monoclinic KCa₄Fe₂TiSbO₁₁ (P2₁) by DFT (r2SCAN) => net magnetic moment μ 0.00 μB/atom
high-temperature Na₂Ti₃Cl₈ by r2SCAN+U (remark: the magnetic order is undecided) => net magnetic moment μ 0.15 μB/atom
Ta3Nb5GaGe7As8 (Pm) by DFT (r2SCAN) => net magnetic moment μ 0.00 μB/atom
orthorhombic TaSi₃₈BC₄₀ (Pmm2) by r2SCAN+rVV10 => net magnetic moment μ 0.00 μB/atom
rhombohedral CaCoSi₂ (R-3m) by DFT (r2SCAN) => net magnetic moment μ 0.21 μB/atom
tetragonal V₂Mo₁₅In₂ (P4/mmm) by DFT (r2SCAN) => net magnetic moment μ 0.00 μB/atom
orthorhombic ScZr₅ZnSb (Immm) by r2SCAN+rVV10 => net magnetic moment μ 0.00 μB/atom
Ti6GaGe5Sb4Te2 (Pmm2) by DFT (r2SCAN) => net magnetic moment μ 0.00 μB/atom
Ta2Ag2Al2C (R-3m) by DFT (r2SCAN) => net magnetic moment μ 0.00 μB/atom
monoclinic Fe₂₃RuTeS₄₇ (Pm) by DFT (r2SCAN) => net magnetic moment μ 0.00 μB/atom
MoZn4In7Sn4Sb15Cl (P1) by r2SCAN+rVV10 => net magnetic moment μ 0.00 μB/atom
Ti4C3As (P63/mmc) by DFT (r2SCAN) => net magnetic moment μ 0.00 μB/atom
Nb18Sb11Te31 (P3m1) by r2SCAN+rVV10 => net magnetic moment μ 0.00 μB/atom
tetragonal LiGaO₂ (I4₁/amd) by DFT (r2SCAN) => net magnetic moment μ 0.00 μB/atom
AgVF6 (R-3) by DFT (r2SCAN) => net magnetic moment μ 0.00 μB/atom
orthorhombic Pt₃₅SiS₃₆ (Pmm2) by r2SCANh => net magnetic moment μ 0.00 μB/atom